Computed values

r²SCAN run on Hf₂MoPd [Fm3̄m, cubic], neutral hafnium-on-molybdenum antisite defect, 32-atom cell, chemical potentials of the pure elements finished: energy of formation = 1.66 eV
PBEsol run on MnCN2 [R-3m], S substituting for N, 1 in 16 finished: substitution energy E_sub = 2.01 eV
r2SCAN+SOC run on HfTi₄NbN₆ [Pm, monoclinic] finished: near-Fermi-level density of states (DOS, window half-width ≈ 0.4 eV) = 0.393 states/eV per atom
PET-OMAD-S (machine-learned potential) run on Cd₄ZnSTe₄ [R3m, rhombohedral] finished: incompressibility = 44 GPa
r²SCAN run on SrCa₂Mg₃O₆ [C2/m, monoclinic] finished: electron band mass = 0.37 m_e
optB88-vdW run on HfTi₇C₂N₂ [Pmm2, orthorhombic], fluorine on the nitrogen site (next to 2 Hf and 4 Ti), 1 out of 6 finished: near-Fermi-level density of states (DOS, window half-width ≈ 0.4 eV) = 0.617 states/eV per atom
HISS run on MgB2S4 [I4/m] finished: theoretical lowest direct bandgap = 3.760 eV
mTASK run on Ta₄GaGeC₂ [P6̄m2, hexagonal], zirconium on the tantalum site (site 2 of 2), 1 out of 16 finished: near-Fermi-level density of states (DOS, window half-width ≈ 0.4 eV) = 0.355 states/eV per atom
r²SCAN run on LaScO3 [P-6m2], neutral Sc-on-La antisite, 45-atom cell, from the pure elements finished: energy of formation = -0.30 eV
r2SCAN+D4 run on Ca₃Ag₂Zn₇ [C2/m, monoclinic], neutral calcium-on-silver antisite defect, 36-atom supercell finished: near-Fermi-level density of states (DOS, window half-width ≈ 0.4 eV) = 0.424 states/eV per atom
PET-OMAD-S+D3(BJ) (machine-learned potential) run on SrMg₅Te₂Se₄ [C2, monoclinic] finished: mean atomic volume = 22.6 Å³ per atom
r²SCAN run on InAs (001) [P4₂/mnm, tetragonal], thickness t = 10.8 Å finished: IP = 5.05 eV [experimental value: InAs (F-43m): ionisation energy 5.31 eV (photothreshold)]
rVV10 run on PdAuO2 [P63/mmc] finished: near-Fermi-level density of states (DOS, window half-width ≈ 0.4 eV) = 0.598 states/eV per atom
PBEsol run on Ag₃In (001) [Pmmn, orthorhombic], thickness t = 10.2 Å finished: WF = 4.34 eV
rVV10 run on Ta₃MnSe₈ [Imm2, orthorhombic], phosphorus on the selenium site (site 4 of 4), 1 out of 16 (remark: not the ground state) finished: substitution energy E_sub = 0.48 eV
r2SCAN+D3(BJ) run on In₂Ga₂AlN₅ [Cm, monoclinic], silicon on the nitrogen site (next to 2 Ga and 2 In), 1 out of 25 finished: total spin magnetic moment of the cell = 1 Bohr magnetons, largest atomic spin magnetic moment = 0.204 Bohr magnetons
HSE06 run on Ge3Si [Cmcm], neutral Cu interstitial, 32-atom cell finished: theoretical largest energy gap near the Fermi level = 0.442 eV, theoretical energy gap between occupied and unoccupied states = 0.000 eV
PBEsol run on LaIrGa₃ [Fmm2, orthorhombic] finished: theoretical E_g = 0.00 eV
r²SCAN run on Ru₂CoAl₂ [I4/mmm, tetragonal] finished: largest atomic spin magnetic moment = 2.272 Bohr magnetons
r²SCAN run on YFeIrSi₂ (100) [I4̄m2, tetragonal], thickness t = 8.0 Å finished: WF = 4.30 eV
r2SCAN+D3(BJ)-ATM run on Rh₄SiP [R3̄m, rhombohedral], sulfur on the phosphorus site, 1 out of 4 finished: near-Fermi-level density of states (DOS, window half-width ≈ 0.4 eV) = 0.450 states/eV per atom
mBJ run on Ag₄Hg₂SeSI₄ [Cm, monoclinic] finished: electron band mass = 0.37 m_e
HSE06 run on Ti₆NiAs₂, (101̄0) thin film, thickness ≈ 12 Å, indices referred to the ordered cell finished: near-Fermi-level density of states (DOS, window half-width ≈ 0.2 eV) = 0.448 states/eV per atom, spin polarization around the Fermi energy = 14.29 %, largest atomic spin magnetic moment = 1.251 Bohr magnetons
PBEsol run on Ta₄Pt₄SiGe₃ [Cm, monoclinic] finished: theoretical E_g = 0.00 eV